First-principles data

At the r2SCAN meta-GGA level, LaY₂HfN₄ [P2/m, monoclinic] shows a Drude plasma energy ħΩ_p of 4.64 eV, a root-mean-square Fermi velocity of 8.71 ×10⁵ m/s, a product of electrical resistivity ρ and carrier mean free path λ of 20.0 ×10⁻¹⁶ Ω m², a lowest free-carrier plasma energy of 4.43 eV, a plasma frequency along the direction where it is highest of 4.78 eV and a best-axis ρλ of 19.1 ×10⁻¹⁶ Ω m².
According to HSE06 hybrid DFT, CsLiLaCl₅ [C2/c, monoclinic] has a calculated band gap of 6.3 eV.